Computed values

NbO2Cl (P21/m), (001) surface
functional: r2SCAN+rVV10
ionisation potential from a semi-local functional: 8.43 eV
electron affinity χ from a semilocal functional: 5.43 eV

AsB6 (R-3m), (01-12) surface
functional: r2SCAN+rVV10
ionisation potential from a semi-local functional: 6.30 eV
electron affinity χ from a semilocal functional: 3.38 eV

LiBiO3 (R-3), (0001) surface
functional: r2SCAN+rVV10
ionisation potential from a semi-local functional: 7.40 eV
electron affinity χ from a semilocal functional: 5.68 eV

BCuS4Si (I-4), (102) surface
functional: r2SCAN+rVV10
ionisation potential from a semi-local functional: 5.77 eV
electron affinity χ from a semilocal functional: 4.26 eV

BeGa2Se4 (I-4), (100) surface
functional: r2SCAN+rVV10
ionisation potential from a semi-local functional: 6.51 eV
electron affinity χ from a semilocal functional: 4.10 eV

AsRhZr (F-43m), (100) surface
functional: r2SCAN+rVV10
ionisation potential from a semi-local functional: 4.37 eV
electron affinity χ from a semilocal functional: 2.89 eV

Cd3ZnS4 (I-42m), (110) surface
functional: r2SCAN+rVV10
ionisation potential from a semi-local functional: 6.30 eV
electron affinity χ from a semilocal functional: 4.54 eV

Tl5GaS4 (P-1), (001) surface
functional: r2SCAN+rVV10
ionisation potential from a semi-local functional: 4.47 eV
electron affinity χ from a semilocal functional: 3.19 eV

Na4SnS4 (P-421c), (110) surface
functional: r2SCAN+rVV10
ionisation potential from a semi-local functional: 5.01 eV
electron affinity χ from a semilocal functional: 2.40 eV

AlGaS3 (R-3m), (0001) surface
functional: r2SCAN+rVV10
ionisation potential from a semi-local functional: 7.46 eV
electron affinity χ from a semilocal functional: 5.43 eV

Cu4I2Te (P-3m1), (0001) surface
functional: r2SCAN+rVV10
ionisation potential from a semi-local functional: 3.86 eV
electron affinity χ from a semilocal functional: 2.98 eV

AlCuSe4Si (P222), (001) surface
functional: r2SCAN+rVV10
ionisation potential from a semi-local functional: 4.97 eV
electron affinity χ from a semilocal functional: 3.63 eV

CaLu2Se4 (R-3m), (0001) surface
functional: r2SCAN+rVV10
ionisation potential from a semi-local functional: 6.86 eV
electron affinity χ from a semilocal functional: 4.97 eV

O4PPbTl (Pnma), (001) surface, against: CdTe
functional: r2SCAN+rVV10
ionisation potential from a semi-local functional: 5.83 eV
electron affinity χ from a semilocal functional: 1.92 eV

GaO2Tl (R32), (0001) surface
functional: r2SCAN+rVV10
ionisation potential from a semi-local functional: 5.66 eV
electron affinity χ from a semilocal functional: 2.85 eV

Al2ClCuTe3 (Cm), (010) surface
functional: r2SCAN+rVV10
ionisation potential from a semi-local functional: 5.04 eV
electron affinity χ from a semilocal functional: 3.54 eV

defect chalcopyrite ZnGa2Te4 (I-4), (102) surface, against: TiO2
functional: r2SCAN+rVV10
ionisation potential from a semi-local functional: 5.47 eV
electron affinity χ from a semilocal functional: 4.09 eV

AsBe2I (P-3m1), (0001) surface
functional: r2SCAN+rVV10
ionisation potential from a semi-local functional: 2.59 eV
electron affinity χ from a semilocal functional: 2.17 eV

OPb2S (P4/nmm), (001) surface
functional: r2SCAN+rVV10
ionisation potential from a semi-local functional: 4.45 eV
electron affinity χ from a semilocal functional: 2.90 eV

F4InLi (Pbcn), (010) surface
functional: r2SCAN+rVV10
ionisation potential from a semi-local functional: 9.48 eV
electron affinity χ from a semilocal functional: 4.30 eV

AsO5Sb (C2/c), (110) surface
functional: r2SCAN+rVV10
ionisation potential from a semi-local functional: 10.64 eV
electron affinity χ from a semilocal functional: 7.71 eV

As4CsIO6 (P6/mmm), (0001) surface
functional: r2SCAN+rVV10
ionisation potential from a semi-local functional: 6.28 eV
electron affinity χ from a semilocal functional: 3.31 eV

O4TeTh (Pca21), (010) surface
functional: r2SCAN+rVV10
ionisation potential from a semi-local functional: 5.19 eV
electron affinity χ from a semilocal functional: 1.89 eV

BiF8In (P6222), (10-12) surface
functional: r2SCAN+rVV10
ionisation potential from a semi-local functional: 10.20 eV
electron affinity χ from a semilocal functional: 7.74 eV